Computed values

Formula & Space group & Case & Method & Remark & Result \\
\hline
inverse trirutile MoCr$_2$O$_6$ & - & - & r²SCAN+U & - & theoretical minimum direct band gap 1.37 eV \\
AlNdBa$_2$O$_5$ & #4 & - & the Bethe-Salpeter equation (on r²SCAN's bands, from G0W0's gap) & 4f levels left out & theoretical optical gap (first bright exciton, based on the G₀W₀ band gap) 5.46 eV \\
Sn$_2$Tm$_2$O$_7$ (331) surface & #227 & - & r2SCAN meta-GGA & may be polar & surface energy σ 1.54 J m⁻² \\
Co2Si3 & P63/mmc & - & r2SCAN meta-GGA & - & volume per atom 12.5 Å³/atom \\
KNiPO4 & Pna21 & - & r²SCAN+U & - & modulus of rigidity 29 GPa; Young's modulus E 75 GPa \\
SnCdAg$_2$Te$_4$ & #82 & wavelength: 980, thickness: 1500, diameter: 30, bias: 3, gap: HSE06, bands: hse06 & HSE06, with r²SCAN's spin-orbit correction & - & theoretical absorber energy bandgap (E$_g$) in the photodiode 0.62 eV \\
beta-NbON & - & - & r2SCAN meta-GGA & - & CBM effective mass 1.38 m_e \\
Sc$_3$BiS$_6$ & #11 & - & HSE06 hybrid DFT & - & theoretical minimum direct band gap 2.45 eV \\
Na2ZnS2 & Ibam & - & derived from AMSET without the carriers' screening of phonons (r²SCAN's bands fitted to HSE06's, with spin-orbit coupling), and from the phonons' Boltzmann equation (r²SCAN) & - & n-type zT_max at 600 K with κ$_{lat}$ extrapolated from 300 K 0.1263 \\
GaInMgTe$_4$ & #82 & - & r2SCAN meta-GGA & - & volume per atom 34.8 Å³/atom \\
Fe$_2$ZnCu$_6$Pb$_3$S$_{12}$ (110) surface & #82 & - & r2SCAN meta-GGA & - & surface energy σ 0.36 J m⁻² \\
LaY2TaO7 & Cmcm & - & r²SCAN+rVV10 & - & modulus of rigidity 94 GPa; Young's modulus E 239 GPa \\
Sr$_3$Ge$_2$As$_4$ & #14 & - & r²SCAN+rVV10 & - & lowest optical phonon frequency at Γ 39 cm^-1; maximum phonon frequency ω$_{max}$ at Γ (with NAC) 281 cm^-1; max. principal static dielectric constant ε$_s$ 17.0 \\
SnCdCu$_2$SeS$_3$ & #8 & - & r2SCAN meta-GGA & - & net magnetic moment μ 0.00 μ_B/atom \\
Pr3Pt3Sb4 & I-43d & - & r2SCAN meta-GGA & - & imaginary part of the interband dielectric function averaged over 800–2500 nm 23.5; spectrally averaged (700–1350 nm) volume-normalised absorption of a small nanosphere in water 9.0 μm² per μm³; spectrally averaged (400–700 nm) volume-normalised absorption of a small nanosphere in water 9.6 μm² per μm³ \\
Cd$_2$HgSe$_3$ & #44 & - & G0W0@r²SCAN (with r²SCAN's spin-orbit coupling added) & - & theoretical minimum direct band gap (G0W0+SOC) 0.84 eV; theoretical difference between the direct and fundamental band gaps (G0W0+SOC) 0.00 eV \\